1. tungsten (Im-3m), step kink (step edge ∥ [001]) on the (110) surface, modeled as a stepped and kinked (14 7 -1) surface, not reconstructed, inter-kink distance = 11.0 Å, terrace width = 6.7 Å: r2SCAN+rVV10 on rescaled PBEsol geometries (remark: this method missed its lab check; not converged with the slab's thickness or the k-mesh; negative in at least one functional, perhaps from numerical error or the kinks' interaction) E_kink -10 meV